Computed values

[PBE0-D3(BJ)//ωB97X-D3(BJ)] gas-phase dissociative electron attachment e⁻ + GeMe3(tBu) → GeMe2(tBu) + CH3⁻ (remark: not checked against measurements): thermochemical threshold energy at 0 K = 3.40 eV
[CCSD(T)//ωB97X-D3(BJ)] gas-phase dissociative ionization e⁻ + MoCpF → MoF + Cp⁺ + 2 e⁻ (remark: not checked against measurements; a large triples correction): thermochemical threshold energy at 0 K = 12.57 eV
[HSE06 ΔSCF on r²SCAN+rVV10 geometries] amorphous Al2O3 with 7.2 OH per nm², surface Al atom (bonded to 5 O, and to O of the adsorbate; 1.9 Å below the adsorbate-free surface's top heavy atom) beside intact adsorbed acetone, coverage 0.90 per nm² (remark: one small patch, and a learned potential made the glass; the surface is metastable, as it has a lower form): core-level Al 2p3/2 binding-energy shift (relative to the substrate's own line) = 0.71 eV
[rev-vdW-DF2//r²SCAN+rVV10] β-Si3N4(10-10) with 4.5 NH2 and 4.5 NH per nm², reaction NH2* + aniline → NHPh* + NH3 (surface group's replacement), 1.32 nm² cell (remark: not checked against measurements): adsorption energy before reaction (negative if bound) = -0.82 eV, reaction energy (from the separated reactants to the separated products) = -0.03 eV, reaction energy (from the separated reactants to the separated products, at the best site found) = -0.33 eV, reaction energy (from the separated reactants to the adsorbed products, before desorption) = -0.40 eV, desorption energy of the gaseous product = 0.37 eV
[HSE06 on r²SCAN geometries] amorphous phase of InGaZnO₄ (270 K/ps quench), O atom (bonded to 2 Ga and 1 Zn; 2.70 Å from the defect) at an O vacancy holding one H (charge +1; as H on metal; the missing O was bonded to 1 In, 1 Ga and 2 Zn; nearest metals Ga at 1.9 Å, In at 2.2 Å, Zn at 2.3 Å, Zn at 2.5 Å and Zn at 3.6 Å) (remark: such values missed their lab check; a learned potential made the glass; includes a lasting rearrangement of the glass): quadrupole coupling C_Q of ¹⁷O = 5.04 MHz
[optB88-vdW//rev-vdW-DF2] reaction SiH2SiH2* → 2 SiH2* on Si-terminated hexagonal MoSi2(10-11) (remark: the same calculation in rev-vdW-DF2 missed its lab check; the saddle has no imaginary mode on a rigid slab): activation barrier from the adsorbed reactant = 0.42 eV
[r²SCAN on r²SCAN+rVV10 geometries] AlN(101̄0) surface with every topmost Al capped by one OH and every topmost N by one H, Cl atom (no bond to the surface; accepting an H bond from N, accepting 2 H bonds from O) of reacted SiCl4 (split into Cl3Si (on O) and Cl (with no bond to the surface)), coverage 1.08 × 10¹⁴ cm⁻² (remark: the surface is metastable, as it has a lower form; other products may be lower): Bader charge of Cl (ground state) = -0.75 e, Bader charge of Cl (with the core hole, counting its charge) = 0.03 e, adsorbate's gain of Bader electrons with the core hole (which overstates the charge transfer) = 0.19
[HISS] O interstitial in amorphous In-Ga-Zn-O (In:Ga:Zn = 4:2:3), averaged across sites, E_F at the CBM, relative to half the O₂ energy (remark: a learned potential made the glass; not checked against measurements, and a related check on crystals missed): formation energy (charge 0) = 0.81 eV, formation energy (charge -2) = -1.55 eV
[r2SCAN] V_O with added N near the a-Al₂O₃/a-In₃GaZn₂O₈ interface, at a depth of 5.2 Å in amorphous Al₂O₃ from interface 1 (remark: one site in one model; one charge is only metastable; the same calculation in HSE06 missed its lab check): transition level above valence band of amorphous In3GaZn2O8 (0/-1) = 1.20 eV
[DD-PBE0 on HSE06 geometries] Si2N2O (Cmc21), O on N's site, charge -2, spin 1/2, about C1 symmetry, nucleus: N with 3 Si at 1.71 to 1.82 Å, 1.82 Å from the atom with the most spin (remark: this charge is never the stable one): isotropic ¹⁴N hyperfine coupling a = 36.7 MHz, axial ¹⁴N hyperfine coupling b (A∥ = a + 2b) = 1.95 MHz, quadrupole coupling eQVzz/h of ¹⁴N = -2.08 MHz, net spin on the atom (in its Voronoi cell) = 0.050 electrons
[r²SCAN+rVV10] otherwise H-covered Si(110), band of the bend of SiH bonded to three Si (the higher in wavenumber of 2 such; 2 modes per cell) at the reacting site after the step Si2H6(g) → SiH3* + SiH3* (at two bonded surface atoms (bare Ge and bare Ge)), 1.3 nm² cell (remark: the product may have lower forms): harmonic wavenumber (intensity-weighted mean) = 654 cm-1, harmonic wavenumber with D in place of H = 481 cm-1
[r²SCAN+rVV10] wurtzite GaN with Sc on 50% of the cation sites, (0001) film at -3% biaxial strain, one quasi-random Ga24Sc24N48 cell (remark: not checked against measurements): electromechanical coupling kt² = 6.7 %
[r2SCAN] monoclinic HfO₂, complex of the oxygen vacancy and a carbon dopant on an oxygen site (V_{O}–C_{O}), ground-state configuration in each charge state (remark: not checked against measurements): lowest principal value of the elastic dipole (positive if it expands the crystal) (charge 0) = 3.3 eV, middle principal value of the elastic dipole (positive if it expands the crystal) (charge 0) = 5.1 eV, highest principal value of the elastic dipole (positive if it expands the crystal) (charge 0) = 8.9 eV
[r2SCAN] beta-Ga₂O₃ (C2/m), silver dopant on a gallium site (Ag_{Ga}), gallium site having 6 oxygen neighbours, mean distance 2.00 Å, excess of spin-up over spin-down worth 2 μB at charge 0 and 1 μB at charge -1 (remark: the host also self-traps holes; such barriers missed their lab check, and real ones can be far lower): Marcus capture barrier (hole capture at charge -1) = 0.20 eV
[HSE06 + Boltzmann transport with a constant mean free path] LaRe₂Si₂ (Imma), r2SCAN-relaxed structure, a < b < c (remark: not checked against measurements): transverse orbital magnetoresistance Δρ/ρ (averaged over three axes, with field times mean free path at 100 T nm) = 1.8 %, transverse orbital magnetoresistance Δρ/ρ (averaged over three axes, with field times mean free path at 1000 T nm) = 52 %, longitudinal orbital magnetoresistance Δρ/ρ (averaged over three axes, with field times mean free path at 100 T nm) = 0.86 %, longitudinal orbital magnetoresistance Δρ/ρ (averaged over three axes, with field times mean free path at 1000 T nm) = 19 %
[r²SCAN-D4/SMD//B3LYP-D4] Ge(OH)₃-NH₂ + HF₂⁻ reaction in water (Ge–N cleavage, cluster model of an oxidized Ge nitride surface), 3 additional explicit H₂O, etchant at 1 mol L⁻¹, associative reaction path (remark: this method missed its lab check; the change with temperature is unreliable): log10 of the Eyring rate per bond in s⁻¹ (80 °C, 1 mol/L of etchant) = 8.4
[r²SCAN with HSE06 band edges] B-Ta₂O₅, phosphorus dopant on an oxygen site (P_{O}), 8f position, CN = 2 (Ta), average neighbour distance 1.92 Å (remark: the host's gap is unsure; this method missed its lab check): transition level above valence band (+5/+3) = 3.08 eV, transition level below conduction band (+5/+3) = 1.66 eV, transition level above valence band (+3/-1) = 3.62 eV, transition level below conduction band (+3/-1) = 1.12 eV
[rev-vdW-DF2] subsurface N interstitial in Mo(110), most favorable subsurface site in the 2.15–4.3 Å depth range for the most weakly adsorbed atom at a coverage of 10.7 N atoms per nm² (6 per supercell), the rest left on the surface (remark: a whole plane shifted sideways, so it may depend on the slab's size): vibrational frequency of N in the fixed host (lowest of three modes) = 435 cm⁻¹, vibrational frequency of N in the fixed host (middle of three modes) = 466 cm⁻¹, vibrational frequency of N in the fixed host (highest of three modes) = 729 cm⁻¹
[HSE06] monoclinic ZrO₂, complex of hydrogen at an interstitial site and a nitrogen dopant on an oxygen site (Hᵢ–N_{O}), charge -1, spin 1/2, on the O site with 3 Zr at a mean 2.09 Å, about C1 symmetry, nucleus: Zr with 7 O at 2.05 to 2.30 Å, 5.77 Å from the atom with the most spin (remark: hardly checked against measurements for such a metal; this charge is never the stable one; much of the isotropic part may be the PAW potential's error; the isotropic part is numerically unsure by about 3 MHz; the orbital term is left out, and may be large; the isotropic part lacks core polarization): principal ⁹¹Zr hyperfine value (smallest in size) = -5.74 MHz, principal ⁹¹Zr hyperfine value (middle in size) = -6.86 MHz, principal ⁹¹Zr hyperfine value (largest in size) = -7.40 MHz
[LDA] (B, Ta) co-doped anatase TiO₂ (1 B_Ti + 1 Ta_Ti in 8 f.u.), stress-free P1 cell, most stable atomic arrangement found, axes from the ideal anatase lattice (a ≤ b), evaluated for a single domain at 0 K with strain clamped (remark: the same calculation in r2SCAN+rVV10 missed its lab check; the cell is polar, so this may be a frozen ferroelectric's response): mean static permittivity = 34.0, static permittivity along a = 39.1, static permittivity along b = 40.8, static permittivity along c = 22.1
[ωB97M-V//ωB97X-D3(BJ)] gas-phase dissociation VO(OiPr)2⁻ → VO(OiPr)⁻ + OiPr (remark: not checked against measurements): dissociation energy at 0 K = 4.33 eV
[r²SCAN+rVV10] ZB InAs, nickel dopant on an indium site (Ni_{In}): unpaired electrons (charge -1) = 2, local moment on the Ni atom (charge -1, in its PAW sphere) = 1.17 μB
[r²SCAN+rVV10//PBE0-D3(BJ)] gas-phase reaction CH2CCHCCH → CH2CCCCH + H: reaction enthalpy at 298 K = 311.2 kJ/mol
[binary-encounter-Bethe (BEB) theory on Hartree-Fock orbitals with an ωB97M-V threshold] gaseous AuCl(CO), name: carbonylchlorogold (remark: not checked against measurements; Hartree-Fock's electronic state may differ from DFT's): peak total electron-impact ionization cross section = 11.0 Å², electron energy at the peak of the ionization cross section = 80 eV
[LDA on r²SCAN+rVV10 geometries] tetragonal (P4mm) PbTiO₃(001) sandwiched between RuO₂-terminated SrRuO₃(001) electrodes under short-circuit conditions, 17 cation planes thick, ending in PbO, cubic perovskite SrRuO3 strained to fit the film, abrupt single-domain model, with Ba in place of all the outermost cations at its top interface (remark: not checked against measurements): energy difference between the polarities (polarized up minus down) = -0.18 J/m²
[r²SCAN+rVV10] Zn and Zr co-doped wurtzite AlN (16.7% and 16.7% of cation sites, respectively), (0001)-oriented film at +1% biaxial strain, single Al₃₂Zn₈Zr₈N₄₈ special quasirandom structure (remark: not checked against measurements): lattice constant a = 3.253 Å, lattice constant c = 5.012 Å
[LAK on r²SCAN geometries] amorphous indium gallium zinc oxide with an atomic ratio of In:Ga:Zn = 1:1:2, O atom (bonded to 1 In and 3 Zn at 1.97 to 2.25 Å), defect-free, melt-quenched sample 3 (remark: such values missed their lab check; a learned potential made the glass): quadrupole coupling C_Q of ¹⁷O = -4.35 MHz
[DD-PBE0] oxygen vacancy in amorphous indium–zinc oxide (In:Zn atomic ratio 1:3), 153-atom supercell, sample 6 (remark: a learned potential made the glass; not checked against measurements): transition level below conduction band (+2/0, between each charge's most stable site) = -0.24 eV
[ωB97M-V/SMD//B3LYP-D4 with no outer waters] formation of [CrCl₂(H₂O)₄]⁺ from [CrCl(H₂O)₅]²⁺ and Cl⁻ in water with loss of H₂O (remark: this method missed its lab check; the method's mean absolute error on like measurements is 8.1 log units): log10 of the binding constant at 25 °C = 10.1, standard Gibbs energy of reaction at 25 °C = -57.6 kJ/mol
[HSE06 on r²SCAN geometries] amorphous indium gallium zinc oxide with an atomic ratio of In:Ga:Zn = 4:1:1, O atom (bonded to 2 In, 1 Ga and 1 Zn; 2.45 Å from the defect) at interstitial H (charge -1; as H on metal; nearest metals Zn at 1.8 Å, In at 1.8 Å, In at 2.8 Å, Ga at 2.9 Å and In at 3.0 Å) (remark: such values missed their lab check; a learned potential made the glass; usually not the lowest form at this charge): quadrupole coupling C_Q of ¹⁷O = 2.22 MHz
[r²SCAN-D4/SMD//B3LYP-D4 with no outer waters] formation of [CoCl(H₂O)₅]⁺ from [Co(H₂O)₆]²⁺ and Cl⁻ in water with loss of H₂O (remark: the same calculation in ωB97M-V/SMD missed its lab check; the method's mean absolute error on like measurements is 8.8 log units): log10 of the binding constant at 25 °C = 8.2
[r2SCAN] aluminum interstitial in amorphous Y₂Si₂O₇, q = +1, average of the lowest-energy sites of the cells (remark: a learned potential made the glass): Bader charge of Al = 2.58 e, net spin moment = 0 μB